First-principles data

| Compound | System | Functional | Remark | Result |
|---|---|---|---|---|
| the transition state of the gas-phase ligand exchange Rh(hfac)(CO)2 + Al(CH3)2Cl → RhCl(CO)2 + Al(hfac)(CH3)2 | singlet path; hfac: hexafluoroacetylacetonate | ωB97X-D3(BJ) | - | length of the breaking Rh–O bond 2.09 angstrom; Mayer bond order for the Rh-O bond being cleaved 0.43; length of the breaking Al–Cl bond 2.21 angstrom; Mayer bond order for the Al-Cl bond being cleaved 0.82; Rh-Cl distance (forming bond) 2.69 angstrom; Rh–Cl Mayer bond order (forming bond) 0.36 |
| combined attack of HF and H₃O⁺ on a NbO(OH)₂-ONbO(OH)₂ cluster representing Nb₂O₅ with Nb–O bond rupture in aqueous medium | 3 additional explicit water molecules, 1 M pre-associated etchant, alternative to the lowest pathway found, incoming group binds to the metal first | LC-ωPBE-D3(BJ)/SMD//B3LYP-D4 | this method missed its lab check; rough, as a constrained structure stands in for a saddle; a structure keeps a stray imaginary mode; the metal has fewer neighbors than in many solids, so may react far more easily than its film; the metal may hold too few waters; ωB97M-V's barriers on metals are below measured ones; forms with a further bridge, which can be much lower, were left out | ΔG‡(25 °C, largest rise from reactants or any earlier minimum) 37.4 kJ mol⁻¹ |